Computed values

Formula; Space group; System; Method; Remark; Result
Si2Se3; #166; -; DFT (LDA); -; V/N 20 Å³ per atom
Zn2BeTe3; #156; -; hybrid DFT (HSE06); -; theoretical smallest direct gap 2.736 eV
ZnMgSr2; #160; -; PET-OMat-S (machine-learned potential); -; "C44 9.37 GPa; polycrystalline Poisson's ratio ν (Hill average) 0.274; longitudinal acoustic velocity (polycrystalline average) 3.160 km/s; transverse acoustic velocity vT in polycrystalline form 1.764 km/s; Debye temperature from elastic wave velocities 173.0 K"
Hf2YN3; #139; -; DFT (r2SCAN); -; lowest Γ-point phonon frequency excluding acoustic modes (imaginary reported as negative) 129.3 cm⁻¹
VNb5; #65; -; MACE-MPA-0 (machine-learned potential); -; heat of formation 0.0 eV atom⁻¹
LiBC; P-6m2; -; DFT-PBEsol; -; V/N 8 Å³ per atom
In2Ga3AlAs6; P-4m2; -; SG4; -; V/N 24 Å³ per atom
Ti3NbCN3; P4/mmm; -; mBEEF; -; electronic density of states near the Fermi level (within about 0.2 eV) 0.384 states/eV per atom
CdMgSTe; #156; +1% uniaxial strain along [0001], other dimensions held; DFT (r2SCAN); without LO-TO splitting; highest-frequency Γ mode without LO–TO splitting 339 cm⁻¹
MnCd2I5Cl; #8; +3% uniaxial strain along [100], other dimensions held; DSH; -; net magnetization 0.6 μB/atom
Cu5Au3; #65; +1.2% biaxial strain in the (001) plane; EAM (force field); without LO-TO splitting; highest-frequency Γ mode without LO–TO splitting 220 cm⁻¹
IrPdO4; Cmmm; +0.75% biaxial strain in the (001) plane; BLYP; -; "electronic density of states near the Fermi level (within about 0.2 eV) 0.818 states/eV per atom; spin polarisation near the Fermi level 1.10 %; maximum site-projected spin moment 0.056 μB"
Cu3AsSe3S; #160; -; DFT (r2SCAN); -; "electronic density of states near the Fermi level (within about 0.4 eV) 0.425 states/eV per atom; highest Γ-point phonon frequency of the simulation cell 295.8 cm⁻¹; energy of mixing ΔE_mix (reference states: Cu3AsS4 and Cu3AsSe4, both in space group P-43m) 4.711 meV/atom"
RhNbGe; #216; -; DFT-PBEsol; -; "directional harmonic mean hole mass ⟨1/mh*⟩⁻¹ 0.405 m0; G_Hill 75.47 GPa; modulus of elasticity (Hill average) 200.3 GPa; C11 267.4 GPa; C12 156.3 GPa"
Al7P2AsSb4; R3m; -; DFT (r2SCAN); without LO-TO splitting; highest-frequency Γ mode without LO–TO splitting 439 cm⁻¹
W3NiTiHf; #160; -; hybrid DFT (HSE06); -; theoretical energy band gap 0.0 eV
BeSr3N2O; #123; -; AFQMC; -; cohesive energy 4.522 eV atom⁻¹
GaB3N4; #6; -; DFT-PBEsol; -; V/N 8 Å³ per atom
Cu2IrFe; #99; -; DFT-PBEsol; not the ground state; "electronic density of states near the Fermi level (within about 0.2 eV) 0.835 states/eV per atom; average vF 2.987 10⁵ m/s; spin polarisation near the Fermi level -15.05 %; G_Hill 110.7 GPa; modulus of elasticity (Hill average) 274.0 GPa; C11 353.3 GPa"
MgIn2SeS3; P1; +3.6% uniaxial strain along [100], other dimensions held; DFT-PBEsol; -; "energy difference ΔE with respect to the unstrained lattice 3.797 meV/atom; uniaxial normal stress (compression negative) 1.301 GPa"
Ba5SSe4; #71; +2.4% uniaxial strain along [010], other dimensions held; DFT (r2SCAN); -; "lowest Γ-point phonon frequency excluding acoustic modes (imaginary reported as negative) 49.28 cm⁻¹; average ε∞ 4.629; direction-averaged n(0) 2.152"
PbGaFe; #216; -; HSEsol; not the ground state; V/N 20 Å³ per atom
AgZn2InO4; I-42m; -; DFT (LDA); -; lowest Γ-point phonon frequency excluding acoustic modes (imaginary reported as negative) 37.90 cm⁻¹
HgMnCl2; #12; -; DFT-PBEsol; doubtful; unit cell dimension c 9.525 Å